DFT results

DFT (LDA) gives Si substituting for Al in AgAlSnSe4 in Imma (1 in 4) (remark: doubtful: it includes the strain energy of another functional's geometry) a substitutional energy of 1.7 eV.
DFT (PBEsol) predicts that a neutral Sc vacancy (next to 3 As and 3 Sb) in Sc6Sb2As3Te in C2/m (36-atom cell, from the pure elements) has a formation enthalpy of 3.9 eV.
HSEsol gives a Rh2O3(II)-type Ga2O3(0 1 0) slab (film thickness 7.5 Å) (remark: doubtful: it includes the strain energy of another functional's geometry) an E_surf of 1.8 J/m^2.
DFT (PBEsol) predicts that a LaPdSn2(0 0 1) slab in Cmcm (film thickness 6.9 Å) has a density of states within about 0.2 eV of the Fermi energy of 0.913 states/eV per atom.
r²SCAN+rVV10 gives AlIn3B4Sb6As2 in Cm an average nearest-neighbor distance around In (CN = 4) of 2.654 Å and an average nearest-neighbor distance around Al (CN = 4) of 2.602 Å.
HSE12s predicts that a La5Ga2(1 1 0) slab in Ibam (film thickness 14.0 Å) has a calculated energy gap of 0.0 eV.
DFT (r2SCAN) gives Ga4Bi3Sb in P-43m a density of states within about 0.4 eV of the Fermi energy of 0.071 states/eV per atom and a mixing energy relative to GaSb and GaBi in the F-43m structure of 5.188 meV atom⁻¹.
DFT (PBEsol) gives Fe3PtAl4 in P4/mmm a total magnetic moment per atom of 0.1 μB/atom.
r²SCAN+rVV10 predicts that bismuth at the tellurium position in W2Se3Te in Pmm2 (1/4 substitution) (remark: doubtful: the moment doesn't fit the electron count, so bands are partly filled on this k-mesh) has a net spin magnetic moment per cell of 0.875 Bohr magnetons and a maximum atom-resolved spin moment of 0.173 Bohr magnetons.
PBEsol+D3(BJ) gives neutral oxygen in an interstitial position in SnSi5C6 in Pmm2 (48-atom supercell, elemental reference states) (remark: doubtful: it includes the strain energy of another functional's geometry) a formation enthalpy of -0.1 eV.
v2-sregTM predicts that a Ta2Al(0 0 1) slab in I41/amd (film thickness 12.9 Å) has a WF of 4.6 eV.
DFT (PBEsol) gives a Ba2MgP2(1 0 0) slab in Cmc21 (film thickness 6.6 Å) an E_surf of 0.9 J/m^2.